[HSE06] Si vacancy with added H near the interface of SiO2 on 4H-SiC(11-20), 2.3 Å into the 4H-SiC from interface 1 (remark: one site in one model; the passivant doesn't stay bonded at the defect; the defect moves or rebonds away from this site; its rebonding leaves an atom further out short of a bond; its depth differs with its charge; this method missed its lab check): isotropic C-13 hyperfine coupling of the atom with the most spin at charge state 0 = 117.4 MHz